{"compound": "hexagonal Y3IrNi2Al3", "space_group": "P-62m", "method": "DFT (LDA)", "remark": "doubtful: it includes the strain energy of another functional's geometry", "formation energy [eV per atom]": -0.70}
{"compound": "tetragonal Zr4NbC4", "space_group": "I4/m", "system": "(001) surface plane, 4.7 Å thick film", "method": "DFT-r2SCAN", "work function [eV]": 3.31}
{"compound": "triclinic Sc5TeSe5", "space_group": "P-1", "system": "neutral Sc antisite on the Se site (site 1 of 3), pure-element reservoirs, 33-atom supercell", "method": "DFT-HSE06", "remark": "doubtful: it includes the strain energy of another functional's geometry", "formation energy [eV]": 3.61}
{"compound": "rhombohedral RbErO2", "space_group": "R-3m", "system": "(11-20) surface plane, 3.4 Å thick film", "method": "DFT-PBEsol", "net magnetic moment [μB per atom]": 0.75}
{"compound": "tetragonal BaLa3Ag4", "space_group": "P4/mmm", "method": "r²SCAN+SOC", "density of states within about 0.4 eV of the Fermi level [states/eV per atom]": 0.886}
{"compound": "L10 VRh", "system": "Hf atom occupying a vanadium lattice site, 1 out of 16", "method": "AM05", "density of states within about 0.4 eV of the Fermi level [states/eV per atom]": 1.060}
{"compound": "tetragonal Sc2NbSi2", "space_group": "P4/mbm", "method": "DFT-r2SCAN", "density of states within about 0.4 eV of the Fermi level [states/eV per atom]": 0.756}
{"compound": "monoclinic CaMnF6", "space_group": "C2/m", "system": "(100) surface plane, 11.7 Å thick film", "method": "DFT-HSE06", "electron affinity [eV]": 5.51}